Simulation summary

According to r2SCAN, N1 V3 Zn2 (P4_132, cubic) has a shear modulus of 136 GPa and a Young's modulus of 336 GPa.
At the r2SCAN level, PdGa2 (Fm-3m) shows a shear modulus of 18 GPa and a Young's modulus of 52 GPa.